Crystal; Space group; Method; Volume per atom [Å³/atom]
tetragonal Ti₃HfO₈; P422; DFT-PBEsol; 9.9
MgRuIn; Amm2; DFT-PBEsol; 16.8
hexagonal PdSrO₃; P6₃/mmc; r2SCAN+rVV10; 13.3
Ga3NAs2; I-4m2; PBEsol+D3; 18.4